Within PBEsol, Al₅Sb₄Bi in R3m is found to have a volumetric mass density of 4.624 g/cm3, a mean nearest-neighbor separation of 2.677 Å, an a-axis lattice constant of 4.387 Å, a cell length c of 53.71 Å and an average of the 4 shortest interatomic distances from the Al site of 2.686 Å. MgNbMo₂ in P2/m was studied in PBEsol, where its volumetric mass density equals 7.822 g/cm3, its mean nearest-neighbor separation equals 2.689 Å, its a-axis lattice constant equals 2.689 Å, its unit cell dimension b equals 4.558 Å, its cell length c equals 5.431 Å and its lattice angle β of the conventional cell equals 99.65 °. HAlSe2 in Pnma was studied in PBEsol, where its volumetric mass density equals 4.001 g/cm3, its mean nearest-neighbor separation equals 1.935 Å, its a-axis lattice constant equals 14.20 Å, its unit cell dimension b equals 3.624 Å, its cell length c equals 5.996 Å and its mean radius of the first coordination shell around the selenium site equals 1.888 Å. Hf₃ZrS₈ in Pmm2 was studied in PBEsol, where its volumetric mass density equals 6.189 g/cm3, its mean nearest-neighbor separation equals 2.513 Å, its a-axis lattice constant equals 4.340 Å, its unit cell dimension b equals 8.667 Å, its cell length c equals 6.300 Å and its average of the 2 shortest interatomic distances from the S site equals 2.517 Å. Within PBEsol, BaMg₂Sb₂ in Cmc2₁ is found to have a volumetric mass density of 4.703 g/cm3, a mean nearest-neighbor separation of 2.972 Å, an a-axis lattice constant of 4.575 Å, a unit cell dimension b of 18.71 Å, a cell length c of 7.086 Å and a mean radius of the first coordination shell around the magnesium site of 3.201 Å. As measured, BaMg2Sb2 (Al2CaSi2 type, P-3m1) has a density of 4.47 g/cm³ (X-ray density). Zr₄PdPt₃Si₄ in Pm was studied in PBE, where its volumetric mass density equals 9.769 g/cm3, its mean nearest-neighbor separation equals 2.588 Å, its a-axis lattice constant equals 6.648 Å, its unit cell dimension b equals 3.923 Å, its cell length c equals 7.619 Å and its lattice angle β of the conventional cell equals 90.09 °. Within PBEsol, Nb in Im-3m is found to have a volumetric mass density of 8.854 g/cm3 and an a-axis lattice constant of 3.266 Å. In the lab, Nb (Im-3m) shows a density of 8.57 g/cm³ (at STP) and a = 3.307 Å (bcc). Within r²SCAN, IrAl in Pnma is found to have a volumetric mass density of 12.51 g/cm3, a mean nearest-neighbor separation of 2.533 Å, an a-axis lattice constant of 6.148 Å, a unit cell dimension b of 2.916 Å, a cell length c of 6.490 Å and an average of the 8 shortest interatomic distances from the Al site of 2.598 Å. When IrAl (Pm-3m) is measured, the density is 13.709 g/cm³ (X-ray).